DFT results

Within r²SCAN, HfZr2NiPd3As4 [Pm] is found to have an average Bader charge of Hf of 1.69 e, an average Bader charge of Zr of 1.69 e, an average Bader charge of Ni of -0.17 e, an average Bader charge of Pd of -0.47 e and an average Bader charge of As of -0.87 e. Within r²SCAN, Nb2RhAl3 [P63/mmc] is found to have an average Bader charge of Nb of 0.53 e, an average Bader charge of Rh of -3.51 e and an average Bader charge of Al of 0.82 e.